{"formula": "monoclinic ordered Hf₀.₅Zr₀.₅Se₂", "sg": "P2₁/m, no. 11", "case": "sheet, 2-layer slab", "xc": "LDA", "remark": "doubtful: the gap is so narrow that the bands may be inverted", "hole mass (harmonic mean over directions) [m_e]": 0.161}
{"formula": "orthorhombic CdCsN₂Y", "sg": "P222, no. 16", "xc": "PBEsol", "hole mass (harmonic mean over directions) [m_e]": 1.189, "highest zone-centre vibration of the computed cell [cm⁻¹]": 541.2}